{"compound": "amorphous InGaZnO4 with 6.9 OH per nm²", "system": "surface Ga atom (bonded to 3 O, and to O of the adsorbate; 1.3 Å below the adsorbate-free surface's top heavy atom) beside intact adsorbed CO2, coverage 0.86 per nm²", "method": "r²SCAN+rVV10", "remark": "one small patch, and a learned potential made the glass; the surface is metastable, as it has a lower form; at best metastable, as a reacted form is lower; a bond of the surface opens", "shortest bond length Ga-O [Å]": 1.80, "longest bond length Ga-O [Å]": 1.90, "bond length Ga-O (to the adsorbate) [Å]": 1.88}
{"compound": "atomic Al adsorbed on Al-terminated Al3Ti(110)", "system": "1.4 nm² cell", "method": "RPBE//rev-vdW-DF2", "remark": "not checked against measurements; lies above a mixture of thinner and denser layers in rev-vdW-DF2", "mean formation energy per adsorbate (8.6 per nm², against Al(s)) [eV]": 0.02, "mean formation energy per adsorbate (10.7 per nm², against Al(s)) [eV]": 0.01, "mean formation energy per adsorbate (12.9 per nm², against Al(s)) [eV]": 0.04, "mean formation energy per adsorbate (15.0 per nm², against Al(s)) [eV]": 0.02}
{"compound": "V_O defect in amorphous Ga-Zn oxide, Ga/Zn = 2/1", "system": "168-atom sample no. 7", "method": "r²SCAN + transition-state theory", "remark": "a learned potential made the glass; not checked against measurements; corrected for the glass's own relaxation", "log10 of the defect's diffusivity in cm²/s (charge +2, at 100 °C)": -23.0, "log10 of the defect's diffusivity in cm²/s (charge +2, at 200 °C)": -18.4, "log10 of the defect's diffusivity in cm²/s (charge +2, at 300 °C)": -15.5, "log10 of the defect's diffusivity in cm²/s (charge +2, at 400 °C)": -13.4}
{"compound": "zinc blende Al0.75Sc0.25N with B on 8.33% of the cation sites", "system": "stress-free, one quasi-random Al32Sc12B4N48 cell", "method": "HSE06 on r²SCAN+rVV10 geometries", "remark": "not checked against measurements", "energy relative to the wurtzite phase [meV per formula unit]": 99.9}
{"compound": "Ca-substituted perovskite BaTiO3 (5 Ca on Ba sites per 8 formula units)", "system": "one quasi-random cell, stress-free, space group Pmm2, pseudocubic axes a ≤ b ≤ c", "method": "LDA", "remark": "not checked against measurements", "lattice constant a [Å]": 3.818, "lattice constant b [Å]": 3.829, "lattice constant c [Å]": 3.918, "volume per formula unit [Å³]": 57.29}
{"compound": "gas-phase dissociative ionization e⁻ + MoCp(CO)2(NO) → Mo(CO)2(NO)⁺ + Cp + 2 e⁻", "method": "B2GP-PLYP-D3(BJ)//ωB97X-D3(BJ)", "remark": "not checked against measurements", "thermochemical threshold energy at 0 K [eV]": 12.08}
{"compound": "rutile SnO2", "space_group": "P42/mnm", "system": "N on O's site next to Ta on Sn's site, charge 0, atom: Ta with 1 N at 1.89 Å and 5 O at 2.01 to 2.15 Å, part of the defect", "method": "HSE06 ΔSCF on r²SCAN geometries", "remark": "such values missed their lab check, which had only other elements; the frozen core may make Ta's shifts 10 to 20% too large", "core-level Ta 4f binding-energy shift (relative to Ta on Sn's site at charge +1) [eV]": -1.33}
{"compound": "interstitial Co inside the layer in free-standing monolayer 1T-SnS2", "method": "dielectric-dependent range-separated hybrid r²SCAN", "remark": "the same atoms are lower as another defect; a charge between them is left out, and may be lower; such values missed their lab check", "transition level above valence band (+2/0) [eV]": 1.68, "transition level below conduction band (+2/0) [eV]": 1.90, "transition level relative to the vacuum level (+2/0) [eV]": -6.34}
{"compound": "a free-standing (001) film of 6 cation layers cut from monoclinic (P21/c) HfO2", "system": "with 2 H2O taken up on each face per 26 Å² cell", "method": "r²SCAN+rVV10", "remark": "the same calculation in HSE06 missed its lab check; sensitive to the arrangement of H; the k-mesh can miss a band edge", "ionisation energy (from the bulk band edge, mean of both faces) [eV]": 6.28}
{"compound": "AlN(0001), with NH2 on three in four of the top Al atoms and NH3 on the rest", "system": "reaction N-H* + Ru(acac)3 → N-Ru(acac)2* + Hacac (Ru(acac)3 = tris(acetylacetonato)ruthenium), 1.00 nm² cell, gas at 10 Pa", "method": "transition-state theory on r²SCAN+rVV10", "remark": "this method missed its lab check on sticking probabilities; a higher saddle may lie on the way; crowded by its periodic images; the polar slab has an unscreened field", "Arrhenius activation energy of the reaction from the adsorbed state (250 °C) [eV]": 1.22, "log10 of the prefactor of the reaction from the adsorbed state in s⁻¹ (250 °C)": 11.9, "log10 of the rate constant of the reaction from the adsorbed state in s⁻¹ (250 °C)": 0.2, "log10 of the reverse rate constant in s⁻¹ (250 °C)": 11.1, "log10 of the reaction probability per collision (250 °C)": -12.7}
{"compound": "Si(100)-2×1 saturated with one OH and one H per dimer (OH groups aligned on one side of the row)", "system": "band of the O-H stretch of OH bonded to Hf and Si (one mode per cell) at the reacting site after the step O-H* + HfCl4 → O-HfCl3* + HCl, 1.2 nm² cell", "method": "r²SCAN+rVV10", "remark": "not checked against measurements; this method's intensities are noisy on Si and Ge, and weak ones by twofold or more; the product may have lower forms", "infrared intensity (per cell, field normal to the surface) [km/mol]": 28}
{"compound": "Al on Cu's site in amorphous Cu50Zr50", "system": "mean over sites", "method": "RPBE on r²SCAN geometries", "remark": "not checked against measurements; a learned potential made the glass", "substitution energy (against bulk Al and bulk Cu) [eV]": -0.44}
{"compound": "SiCl3OCH(CH3)2* dissociation to CH3CH(CH3)O* + SiCl3* on Si-terminated TiSi2 (C54) (111)", "method": "harmonic transition-state theory on RPBE//rev-vdW-DF2", "remark": "only an estimate, as no saddle converged", "log10 of the backward rate constant in s⁻¹ (300 °C, per site at unit coverages)": -4.9, "log10 of the reaction probability per collision from the gas (300 °C)": -26.1}
{"compound": "ordered Hf0.5Zr0.5O2", "space_group": "P-1", "system": "point defect Zn_i, an ordered alloy", "method": "r²SCAN with HSE06 band edges", "remark": "a lower state may be missing; the host's gap may be too narrow", "transition level above valence band (+2/0) [eV]": 4.15, "transition level below conduction band (+2/0) [eV]": 1.23}
{"compound": "2H-molybdenum diselenide", "space_group": "P63/mmc", "system": "point defect As_Mo", "method": "DD-RSH-CAM", "remark": "a charge may not be stable; a further charge may be stable; this method missed its lab check", "highest stable charge [e]": 1, "lowest stable charge [e]": -1}
{"compound": "B_Si in CoSi(100) (Co/Si-terminated, site depth 4.4 Å)", "method": "r²SCAN+rVV10 on rescaled rev-vdW-DF2 geometries", "remark": "the same calculation in rev-vdW-DF2 missed its lab check on pure metals; the slab may have a lower magnetic state; the clean slab may be magnetic", "substitution energy (B taken from gaseous BH3 minus 3/2 H2, Si returned to solid Si) [eV]": 0.56}
{"compound": "Mo substituting for one Zr atom at a depth of 4.6 Å in Si-terminated ZrSi2(021)", "system": "axes c < a < b", "method": "RPBE on rescaled rev-vdW-DF2 geometries", "remark": "the same calculation in rev-vdW-DF2 missed its lab check on pure metals", "substitution energy (Mo taken from solid Mo, Zr returned to solid Zr) [eV]": 1.76}
{"compound": "amorphous oxide with a metal composition of In:Ga:Zn = 1:3:2", "system": "In atom (bonded to 4 O and 1 H; to 5 O without the defect; 1.98 Å from the defect) at an O vacancy holding one H (charge +1; as H on metal; the missing O was bonded to 2 In, 1 Ga and 1 Zn; nearest metals Ga at 1.7 Å, In at 2.1 Å, In at 2.6 Å, Zn at 2.6 Å and Ga at 3.7 Å)", "method": "LAK on r²SCAN geometries", "remark": "such values missed their lab check, which had only other elements; a learned potential made the glass", "quadrupole coupling C_Q of ¹¹⁵In [MHz]": -327}
{"compound": "the gas-phase dissociation CuCl → Cu + Cl", "method": "r²SCAN-D4//ωB97X-D3(BJ)", "remark": "not checked against measurements", "bond dissociation energy at 0 K [eV]": 3.76}
{"compound": "TaAs (tantalum arsenide)", "space_group": "I41md", "method": "PBEsol + non-self-consistent spin-orbit coupling on rescaled r²SCAN geometries", "remark": "not checked against measurements", "bulk ballistic conductance per area at 300 K (along [1-10]) [×10¹⁵ S/m²]": 0.0357}
{"compound": "NiSi (nickel monosilicide)", "space_group": "Pnma", "system": "freestanding 1.79-nm-thick (100)-oriented thin film, 28 atomic layers, both faces Si-terminated and cut 0.87 Å above the next Ni layer", "method": "r2SCAN", "remark": "not checked against measurements", "excess energy over the bulk crystal (0 K) [eV/atom]": 0.195, "excess energy per nominal surface area (0 K) [J/m²]": 2.35}
{"compound": "gas-phase dissociative electron attachment e⁻ + Ga(MeCp)Me → GaMe + MeCp⁻", "method": "r²SCAN-D4//ωB97X-D3(BJ)", "remark": "not checked against measurements", "thermochemical threshold energy at 0 K [eV]": -0.23}
{"compound": "V_O with 2 N substituted for 2 adjacent O near the amorphous SiO2/amorphous InGaZnO4 interface (model 2)", "system": "3.2 Å into the amorphous InGaZnO4 from interface 1", "method": "HSE06", "remark": "one site in one model; a metastable level; the glass itself may hold the carrier; the defect moves or rebonds away from this site; includes a wider rearrangement of the stack; this method missed its lab check", "transition level above valence band of amorphous InGaZnO4 (+3/+2) [eV]": 2.43}
{"compound": "Si3Ge in the P-4m2 structure with 4.17% In occupancy of the Si sublattice (1.5×10²¹ cm⁻³)", "system": "ordered alloy, periodic array of neutral dopants, site beside 2 Si and 2 Ge, at the undoped r2SCAN lattice, site symmetry mm2, no spin-orbit coupling", "method": "HSE06 on r²SCAN geometries", "remark": "this method missed its lab check; another form is close in energy, and other methods may prefer it", "optical effective mass (undoped host with as many holes in rigid bands) [m_e]": 0.375, "unscreened plasma energy (undoped host with as many holes in rigid bands) [eV]": 2.36}
{"compound": "the reaction MoO2Cl2* → MoO2Cl* + Cl* on Mo(110) precovered with 10.7 NH per nm²", "system": "1.12 nm² cell", "method": "r²SCAN+rVV10//rev-vdW-DF2", "remark": "the same calculation in rev-vdW-DF2 missed its lab check on clean surfaces' barriers; the layer rearranges into a higher form than its reference, and a lower one may exist; only an estimate, as no saddle converged", "activation barrier from the adsorbed reactant [eV]": 0.87, "energy of the transition state relative to the gas-phase reactant [eV]": -2.30, "energy of the transition state less that on the clean surface, both relative to the gas [eV]": 2.75}
{"compound": "Ba-substituted perovskite SrTiO3 (2 Ba on Sr sites per 8 formula units)", "system": "one quasi-random cell, stress-free, space group Cm, pseudocubic axes a ≤ b ≤ c, single domain at 0 K and fixed strain", "method": "r²SCAN+rVV10 with PBEsol's Born charges and ε∞", "remark": "this method missed its lab check; a very soft mode makes the permittivity uncertain along one axis; the cell is polar, so this may be a frozen ferroelectric's response; omits the quantum motion that keeps real SrTiO3 non-polar", "lowest principal static permittivity": 101, "middle principal static permittivity": 189, "highest principal static permittivity": 810}
{"compound": "two-atom system of uncharged Li and Xe in free space", "system": "lowest electronic state found, relative to the separate atoms", "method": "scalar-relativistic Hartree-Fock", "remark": "not checked against measurements", "interaction energy (1.4 Å apart) [eV]": 13.60, "interaction energy (1.5 Å apart) [eV]": 9.860, "interaction energy (1.6 Å apart) [eV]": 7.119, "interaction energy (1.8 Å apart) [eV]": 3.702, "interaction energy (2 Å apart) [eV]": 1.956, "interaction energy (2.2 Å apart) [eV]": 1.082}
{"compound": "amorphous In-Zn oxide (In:Zn = 1:3)", "system": "O atom (neighbours Zn at 1.92 Å (which has 4 O), In at 2.23 Å (6 O), In at 2.24 Å (5 O), In at 2.38 Å (6 O)), defect-free, quenched sample 2", "method": "r²SCAN ΔSCF", "remark": "not checked against measurements; a learned potential made the glass", "core-level O 1s binding-energy shift (relative to its element's mean in the defect-free film) [eV]": -0.07}
{"compound": "the gas-phase reaction Al(CH3CH(CH2)CH3)2(dmap) → Al(CH3CH(CH2)CH3)(dmap) + CH3CH(CH2)CH3", "system": "dmap: 1-dimethylamino-2-propoxide", "method": "CCSD(T)//PBE0-D3(BJ)", "remark": "not checked against measurements", "reaction enthalpy at 298 K [kJ/mol]": 346.5}
{"compound": "TaSi2 (tantalum disilicide)", "space_group": "P6222", "method": "r2SCAN", "bulk density of states at the Fermi level [states/(eV atom)]": 0.301}
{"compound": "6-cation-layer free-standing (100) slab of C2/m θ-Al2O3", "system": "indexed on a 11.8 × 2.9 × 5.6 Å cell, 2×1 cell, with 5 H2O taken up on each face per 33 Å² cell", "method": "r²SCAN+rVV10", "remark": "not checked against measurements; some molecules are loosely bound and turn easily; sensitive to the arrangement of H", "mean bond length in cation layer 1 (counted from the face with the higher vacuum level) [Å]": 1.864, "mean bond length in cation layer 2 (counted from the face with the higher vacuum level) [Å]": 1.850, "mean bond length in cation layer 3 (counted from the face with the higher vacuum level) [Å]": 1.850, "mean bond length in cation layer 4 (counted from the face with the higher vacuum level) [Å]": 1.850, "mean bond length in cation layer 5 (counted from the face with the higher vacuum level) [Å]": 1.850, "mean bond length in cation layer 6 (counted from the face with the higher vacuum level) [Å]": 1.864}
{"compound": "the gas-phase dissociation AlMe2(NHtBu)⁻ → AlMe2 + NHtBu⁻", "method": "ωB97M-V//ωB97X-D3(BJ)", "remark": "not checked against measurements; the ion is at best metastable", "dissociation energy at 0 K [eV]": 3.38}